{"compound": "In2CaBa2P4", "space_group": "C2/m, monoclinic", "system": "temperature: 600 K", "method": "r2SCAN+rVV10", "lattice heat conductivity [W/(m·K)]": 1.2, "lattice contribution to thermal conductivity in the isotopically pure limit [W/(m·K)]": 1.2, "lattice thermal conductivity including grain-boundary scattering (100 nm grains) [W/(m·K)]": 0.96, "lattice thermal diffusivity [mm²/s]": 0.77, "isochoric volumetric heat capacity [MJ/(m³ K)]": 1.52, "heat-capacity-weighted relative anharmonic linewidth (% of phonon frequency)": 5.1}
{"compound": "tin triphosphide", "space_group": "R-3m, rhombohedral", "method": "r2SCAN meta-GGA", "one-dimensional rms displacement of Sn atoms at 298 K [Å]": 0.094, "one-dimensional rms displacement of P atoms at 298 K [Å]": 0.096}
{"compound": "MgWF6", "space_group": "R-3", "method": "r2SCAN+U", "NN Mg–F separation [Å]": 1.98, "NN W–F separation [Å]": 1.98}
{"compound": "BiCa2Ba2PO", "space_group": "I4mm, tetragonal", "method": "r2SCAN and r2SCAN+rVV10", "highest polar LO phonon frequency [cm-1]": 355}
{"compound": "MnZn4Se5", "space_group": "Cm, monoclinic", "method": "r2SCAN and PBEsol+U", "remark": "signs depend on the cell's orientation", "piezoelectric matrix element e31 (stress-charge form) [C/m2]": 0.00, "piezoelectric matrix element e32 (stress-charge form) [C/m2]": 0.00, "piezoelectric matrix element e33 (stress-charge form) [C/m2]": 0.01, "piezoelectric matrix element e35 (stress-charge form) [C/m2]": -0.02}
{"compound": "SrSn4Te5", "space_group": "Immm", "system": "holes", "method": "HSE06 + SOC", "thermoelectric power (TEP) at 900 K with doping of 1e+18 per cubic centimetre [uV/K]": 161, "thermoelectric power (TEP) at 900 K with doping of 1e+19 per cubic centimetre [uV/K]": 346, "thermoelectric power (TEP) at 900 K with doping of 1e+20 per cubic centimetre [uV/K]": 213, "thermoelectric power (TEP) at 900 K with doping of 1e+21 per cubic centimetre [uV/K]": 86}
{"compound": "CsAs4F13", "space_group": "I-4, tetragonal", "method": "r2SCAN meta-GGA", "vibrational Helmholtz energy A_vib at 50 K [meV atom⁻¹]": 46, "vibrational Helmholtz energy A_vib at 100 K [meV atom⁻¹]": 41, "vibrational Helmholtz energy A_vib at 200 K [meV atom⁻¹]": 22, "vibrational Helmholtz energy A_vib at 298 K [meV atom⁻¹]": -7, "vibrational Helmholtz energy A_vib at 600 K [meV atom⁻¹]": -135, "vibrational Helmholtz energy A_vib at 1000 K [meV atom⁻¹]": -361}
{"compound": "Zr2TiPd4Sb4", "space_group": "I-42m", "system": "electrons", "method": "r2SCAN + SOC", "remark": "The undoped crystal's own electrons and holes change the coefficient by 10 μV/K or more up to 10¹⁸ per cm³ at 600 K and up to 10¹⁹ at 900 K, and the second set's often at heavier doping and lower temperature too. Those values hang on the gap, and on giving electrons and holes the same relaxation time. HSE06 gives these bands a gap of 0.79 eV", "thermoelectric power (TEP) at 900 K with doping of 1e+18 per cubic centimetre [uV/K]": -2, "thermoelectric power (TEP) at 900 K with doping of 1e+19 per cubic centimetre [uV/K]": -310, "thermoelectric power (TEP) at 900 K with doping of 1e+20 per cubic centimetre [uV/K]": -352, "thermoelectric power (TEP) at 900 K with doping of 1e+21 per cubic centimetre [uV/K]": -172}